Computed values

Crystal, Space group, Theory, Result, expt.
fluorite-type F2Mg, -, PBE0, computed energy band gap 9.46 eV, F2Mg (P42/mnm): band gap 12.0 eV
hafnium titanium chloride (HfTiCl8), P2, PET-OMat-S+D3(BJ) (machine-learned potential), heat of formation -1.99 eV atom⁻¹, -